Computed values

Crystal & Space group & System & Method & Remark & Result & experimental value \\
\hline
lithium hydride (LiH) & P6_3/mmc & - & r²SCAN & - & high-frequency relative permittivity 3.25; lowest zone-centre optical mode frequency 349 cm⁻¹; frequency of the highest optical mode at the Γ point (LO–TO splitting included) 1195 cm⁻¹; average frequency ω_avg of the polar lattice vibrations 497 cm⁻¹ & LiH (NaCl type, Fm-3m): electronic permittivity 3.6 (infrared reflectivity oscillator fit) \\
TiP2O7 & Pc & (100) surface & r2SCAN+rVV10 & may be polar & surface energy σ 0.6 J/m² & - \\
Al3GaO6 & R3 & temperature: 300, grain: 20, mass of: Ga, mass: 27.0 & Boltzmann equation in r2SCAN, with Ga's mass set to 27 & - & mean phonon thermal conductivity κ_ph for 20 nm grains at 300 K from the Boltzmann transport equation with r2SCAN force constants and an altered mass for one atomic species 9.82 W/(m·K) & - \\
BrCl2RbZn & Pnma & - & r²SCAN & - & shear modulus 6 GPa; Young's modulus E 15 GPa & - \\
hexagonal rhenium diboride & - & - & r²SCAN & - & E_form -0.5 eV atom⁻¹ & - \\
AgB2Mg2 & R-3m & spin-orbit: if heavy & r2SCAN with the coupling to phonons & - & γ (r2SCAN, with SOC correction if any) 4.90 mJ/(mol K²) & - \\
YZrPd6 & P4/mmm & (113) surface & r²SCAN & - & E_vac − E_F 4.2 eV & - \\
SnVZr & I4/mmm & - & r²SCAN & - & calculated bandgap energy 0.0 eV & - \\